- LuSc5Au6Sb8 in I-4, temperature: 600, bands: hse06, carriers: holes, doping: 19: AMSET without the carriers' screening of phonons (r²SCAN's bands fitted to HSE06's, with spin-orbit coupling) Seebeck coefficient calculated with AMSET at 600 K and a hole concentration of 10¹⁹ cm⁻³ 562 μV K⁻¹, peak thermoelectric power factor (PF) for holes calculated with AMSET at 600 K 63.1 μW/(cm K²), p-type PF_max (AMSET, best axis, 600 K) 64.1 μW/(cm K²), p-type power factor anisotropy at 600 K (AMSET, best-axis peak over worst-axis value at the same doping) 1.1, peak p-type ZT at 600 K with an assumed lattice thermal conductivity 2.06
- MgTe8 in C2, temperature: 600, bands: hse06, carriers: holes, doping: 19: AMSET without the carriers' screening of phonons (r²SCAN's bands fitted to HSE06's, with spin-orbit coupling) Seebeck coefficient calculated with AMSET at 600 K and a hole concentration of 10¹⁹ cm⁻³ 413 μV K⁻¹